First-principles data

## Na2Be5As4 in Cm
DFT-PBE results
net moment: 0.00 μB/atom